DFT results

Q: What does HSEsol give for Ga2InScO6 (space group P3m1) (at 4 GPa)?
A: The calculated bandgap is 3.72 eV.